Computed values

- CN<sub>4</sub>Nb<sub>3</sub>Ta<sub>2</sub> [P-6m2, No. 187]: BEEF-vdW ΔE<sub>f</sub> -0.94 eV atom⁻¹
- Br<sub>2</sub>CaH<sub>4</sub>Se<sub>2</sub> [C2/m, No. 12]: DFT (PBEsol) V/N 21.9 Å3/atom
- Ga<sub>2</sub>MgN<sub>4</sub>Si [I-42m, No. 121]: DFT (r2SCAN) mass per unit volume 4.690 g/cm³, mean NN distance 1.842 Å, a-axis lattice constant 4.540 Å, lattice parameter c 8.515 Å, ⟨d<sub>NN</sub>⟩ (Si site, 4-fold coordination) 1.752 Å
- AuScZn<sub>2</sub> [I4/mmm, No. 139], on the lattice of ScIrZn2: hybrid DFT (HSE06) electronic density of states near the Fermi level (within about 0.2 eV) 0.303 states/eV per atom, average Fermi velocity 6.399 10⁵ m/s
- ordered Hf<sub>0.5</sub>Zr<sub>1.5</sub>Zn [P4mm, No. 99]: hybrid DFT (HSE06) theoretical energy band gap 0.00 eV
- Ta2NbRu6Pt3 [C2/m], at 8 GPa: DFT (r2SCAN) electronic density of states near the Fermi level (within about 0.4 eV) 0.655 states/eV per atom
- CdScZnZr [P4mm, No. 99]: hybrid DFT (HSE06) electronic density of states near the Fermi level (within about 0.2 eV) 0.522 states/eV per atom, average Fermi velocity 3.524 10⁵ m/s
- AgMnO<sub>2</sub> [C2/m, No. 12]: DFT (LDA) (remark: not the ground state) magnetic moment per atom 0.98 Bohr magnetons per atom
- Li<sub>2</sub>O<sub>4</sub>Pd<sub>3</sub> [Immm, No. 71]: DFT (PBEsol) (remark: doubtful: two programs disagree under PBEsol) electron effective mass m* 0.85 m_0
- AlAs<sub>4</sub>GaIn<sub>4</sub>P<sub>2</sub> [Cm, No. 8]: PET-MAD-S 1.6+D3(BJ) (machine-learned potential) lowest ω<sub>opt</sub>(Γ) (< 0 if imaginary) 44.06 1/cm
- HfO<sub>6</sub>TiW [P1, No. 1]: hybrid DFT (HSE06) V/N 20.9 Å3/atom
- Pt, +1% biaxial strain in the (110) plane: hybrid DFT (HSE06) theoretical energy band gap 0.00 eV [experiment: unstrained Pt (Fm-3m): band gap 0 eV (a metal, no gap)]
- Sr3PbO4 [Amm2]: RPA@r²SCAN ΔE<sub>f</sub> -2.57 eV atom⁻¹
- CoMnRuSn [Pmmm, No. 47]: WC electronic density of states near the Fermi level (within about 0.2 eV) 0.569 states/eV per atom, average Fermi velocity 2.079 10⁵ m/s, near-E<sub>F</sub> spin polarization 76.93 %, maximum site-projected spin moment 3.253 μB
- Cd2GaBiO6 [R3]: hybrid DFT (HSE06) ΔE<sub>f</sub> -1.15 eV atom⁻¹
- ordered CdS<sub>0.4</sub>Te<sub>0.6</sub> [I-4m2, No. 119]: PET-OMAD-S (machine-learned potential) elastic stiffness constant C<sub>44</sub> 20.21 GPa, Hill-averaged Poisson ratio 0.359, longitudinal sound velocity v<sub>l</sub> (polycrystalline) 3.450 km s⁻¹, transverse wave speed c<sub>T</sub> in a polycrystalline solid 1.619 km s⁻¹, θ<sub>D</sub>^el 174.4 K
- GePb<sub>4</sub>Se<sub>2</sub>Te<sub>3</sub> [R3m, No. 160]: DFT (LDA) electron effective mass m* 0.11 m_0
- CaLaTi2O6 [R32]: DFT (PBEsol) electronic density of states near the Fermi level (within about 0.2 eV) 0.289 states/eV per atom
- FeIr<sub>2</sub> [P-3m1, No. 164]: DFT (LDA) theoretical energy band gap 0.00 eV
- Se<sub>2</sub>Te<sub>2</sub>VZr [P2/m, No. 10]: r²SCAN+rVV10 ΔE<sub>f</sub> -0.96 eV atom⁻¹
- Br<sub>6</sub>CsV [C2/m, No. 12]: DFT (r2SCAN) lowest ω<sub>opt</sub>(Γ) (< 0 if imaginary) 27.33 1/cm
- Ag<sub>3</sub>Pt [Pm-3m, No. 221], at 2 GPa: vdW-DF2 (remark: doubtful) electronic density of states near the Fermi level (within about 0.2 eV) 0.273 states/eV per atom
- Cu<sub>2</sub>HfP<sub>2</sub> [P-3m1, No. 164]: DFT (LDA) ΔE<sub>f</sub> -0.69 eV atom⁻¹
- Fe<sub>2</sub>MnRu [I4/mmm, No. 139]: MACE-MPA-0 (machine-learned potential) ΔE<sub>f</sub> 0.06 eV atom⁻¹
- PtSe<sub>6</sub>Sn<sub>2</sub> [P-31m, No. 162], +0.75% biaxial strain in the (0001) plane: rVV10 V/N 25.9 Å3/atom
- Al2S2Te [I41md]: DFT (PBEsol) ε(0) 8.5
- Ta2C [Pnnm]: hybrid DFT (HSE06) electronic density of states near the Fermi level (within about 0.2 eV) 0.173 states/eV per atom
- AuGaSe<sub>2</sub> [I-42d, No. 122]: DFT (r2SCAN) mass per unit volume 7.182 g/cm³, mean NN distance 2.479 Å, a-axis lattice constant 5.915 Å, lattice parameter c 11.22 Å, ⟨d<sub>NN</sub>⟩ (Au site, 4-fold coordination) 2.605 Å
- BeHgMg<sub>2</sub>S<sub>4</sub> [R3m, No. 160]: GW (G₀W₀@r²SCAN) theoretical energy band gap 2.53 eV
- IrLiTe<sub>2</sub> [R-3m, No. 166]: r²SCAN+D3(BJ) (remark: doubtful) ε<sub>∞</sub> (isotropic average) 14.81, n<sub>∞</sub> (orientational average) 3.849
- Br<sub>2</sub>Cl<sub>4</sub>Cs<sub>2</sub>S [I4/mmm, No. 139]: PET-MAD-S 1.6 (machine-learned potential) elastic stiffness constant C<sub>44</sub> 8.35 GPa, Hill-averaged Poisson ratio 0.243, longitudinal sound velocity v<sub>l</sub> (polycrystalline) 2.429 km s⁻¹, transverse wave speed c<sub>T</sub> in a polycrystalline solid 1.415 km s⁻¹, θ<sub>D</sub>^el 147.5 K
- Li2HgGeS2Se2 [C2]: PET-OMat-S+D3(BJ) (machine-learned potential) Voigt–Reuss–Hill shear modulus 15.52 GPa, E<sub>Hill</sub> 41.45 GPa, Hill-averaged Poisson ratio 0.336, longitudinal sound velocity v<sub>l</sub> (polycrystalline) 3.632 km s⁻¹, transverse wave speed c<sub>T</sub> in a polycrystalline solid 1.807 km s⁻¹, θ<sub>D</sub>^el 214.7 K